| crystal | case | method | Si-F Wiberg bond order (bond to the leaving group) | q<sub>IAO</sub>(central Si) [e] | leaving-fluorine IAO charge [e] | Wiberg bond order of the Si–O bond being formed |
|---|---|---|---|---|---|---|
| first transition state in the aqueous cleavage of the Si-F bond of Si(OH)3-F by water | 1 further explicit water, in pure water, associative path; at this point: Si-O forms | ωB97M-V/SMD//B3LYP-D4 | 0.56 | 1.96 | -0.62 | 0.23 |